When an Ag-on-Al substitution in alpha-Al2O3 (M_tot = 1 μ_B at q = -1, M_tot = 0 μ_B at q = -2) is calculated with DFT-HSE06 (remark: such values missed their lab check), the relaxation energy (charge -1, from the geometry of charge -2) is 1.44 eV, the Huang Rhys factor (charge -1, from the geometry of charge -2) is 43, the effective phonon energy (charge -1, along the -1/-2 configuration coordinate) is 27 meV, the relaxation energy (charge -2, from the geometry of charge -1) is 1.54 eV, the Huang Rhys factor (charge -2, from the geometry of charge -1) is 51 and the effective phonon energy (charge -2, along the -1/-2 configuration coordinate) is 24 meV. When an ordered monolayer of the phosphonic acid C6H6F9O3P (R-PO(OH)2 → RPO3H* + ½ H2, R = 1H,1H,2H,2H-perfluorohexyl) on clean Cu(100) single-crystal surface (molecular coverage 2.25 nm⁻², 1 per periodic cell) is calculated with rev-vdW-DF2 (remark: this kind of calculation missed its lab check; such changes were mostly too negative), the change in work function on coating is -0.74 eV.